Task: estimate the RPBE//rev-vdW-DF2 result for the elementary step MoH(CO)2* + * → MoH(CO)* + CO* on Mo(110).
Answer: ETS − EIS, with the adsorbed reactant as initial state 0.44 eV

Q: What does LAK on r2SCAN geometries give for a Ga atom (neighbours O at 1.87, 1.89, 1.94, 1.98 and 2.17 Å; nearest metal Ga at 2.83 Å; 1.9 Å from the defect) at an O vacancy (charge +1; the missing O was bonded to 3 Ga; nearest metals Ga at 1.8 Å, Ga at 1.9 Å, Ga at 2.2 Å, Ga at 3.4 Å and Ga at 3.5 Å) in amorphous Ga2O3 (remark: not checked against measurements; a learned potential made the glass; the isotropic part lacks core polarization; this form is never the stable one in HSE06)?
A: The isotropic ⁶⁹Ga hyperfine interaction A_iso is 156 MHz, the gallium-69 principal hyperfine value of least magnitude is 141 MHz, the intermediate-magnitude ⁶⁹Ga A-tensor principal component is 142 MHz and the principal ⁶⁹Ga hyperfine coupling constant of largest magnitude is 186 MHz.

Q: What does r2SCAN+rVV10 give for the reaction Si-O + HF → Si-F + H-O of one molecule with one Si-O bond in organosilicate glass (SiCOH) in porous form (methyl:Si = 2:3, cell formula Si27C18O45H54) (lowest located in a site search for this bond type) (remark: this method missed its lab check on reaction energies; the glass is a bond-switching model)?
A: The energy of reaction from the separated gas molecule and glass, negative when energetically favored is -0.67 eV.

Task: estimate the r2SCAN-D4//ωB97X-D3(BJ) result for electron-impact ion-pair formation from gas-phase ZnCl(OSiH3) yielding ZnCl⁻ and rearranged SiH3O⁺ (remark: not checked against measurements).
Answer: reaction threshold energy from thermochemistry at 0 K 8.52 eV